Simulation summary

* Bi2HgTe4 [R-3m]: r2SCAN+D4 magnetic moment 0.0 μB/atom
* TlPuO4 [P21/c]: r2SCAN meta-GGA magnetic moment 0.0 μB/atom
* Al2La8O51W14 [#147]: r2SCAN meta-GGA formation energy -2.7 eV/atom
* BBe3Pd2 [#194]: r2SCAN meta-GGA formation energy -0.2 eV/atom
* Al4Ga2O9 [#165], (11-22) face: r2SCAN meta-GGA surface energy 1.9 J/m2
* Sr2InIrO6 [C2/m]: HSE06 hybrid DFT calculated band gap 1.4 eV
* N2TiY [#166]: G0W0@r2SCAN lifetime of electrons at 2 eV by G0W0 2.4 fs, inelastic mean free path of electrons at 2 eV by G0W0 0.6 nm, inelastic mean free path of electrons at 5 eV by G0W0 0.9 nm, lifetime of holes at 2 eV by G0W0 9.5 fs, inelastic mean free path of holes at 2 eV by G0W0 4.3 nm
* O3RaSi [#62]: r2SCAN meta-GGA density 5.91 g/cm³, energy above competing phases -8 meV/atom, cohesive energy 6.10 eV/atom